DFT (r2SCAN) run on Mg6CoIn2 (space group P-62m) finished: DOS at the Fermi level = 0.38 per eV per atom
DFT (r2SCAN) run on Ba2Mg16Al (space group R3m) finished: DOS at the Fermi level = 0.47 per eV per atom
DFT (r2SCAN) run on LaIrAl4 (space group Pmma) finished: DOS at the Fermi level = 0.16 per eV per atom
DFT (r2SCAN) run on Y2RhIrB2N2 (space group P-4m2) finished: DOS at the Fermi level = 0.17 per eV per atom
DFT (r2SCAN) run on MgZrRh4Zn2 (space group P4/mmm) finished: DOS at the Fermi level = 0.35 per eV per atom
DFT (r2SCAN) run on TiVMoZn (space group P4mm) finished: DOS at the Fermi level = 0.80 per eV per atom
DFT (r2SCAN) run on CaRuCu (space group Imma) finished: DOS at the Fermi level = 0.43 per eV per atom
DFT (r2SCAN) run on Na2PdIn8 (space group P4/mmm) finished: DOS at the Fermi level = 0.34 per eV per atom